DFT results

At the HSE level, Sb replacing Se in orthorhombic GeSe (remark: not checked against measurements) shows a maximum stable charge state of 0.00 e and a lowest stable net charge of -1 e.
At the r2SCAN+rVV10 with HSE06 band edges level, Bi replacing W in 2H-WSe₂ (remark: a charge may not be stable; this method missed its lab check) shows a maximum stable charge state of 1 e and a lowest stable net charge of -2 e.
At the r2SCAN with HSE06 band edges level, Re replacing In in c-In₂O₃ (24d site, 6-fold O coordination, mean distance 2.19 Å) (remark: a lower state may be missing; a further charge may be stable) shows a maximum stable charge state of 4 e and a lowest stable net charge of 1 e.
According to HSE, vanadium replacing Si in β-Si₃N₄ (remark: this method missed its lab check) has a maximum stable charge state of 1 e and a lowest stable net charge of -2 e.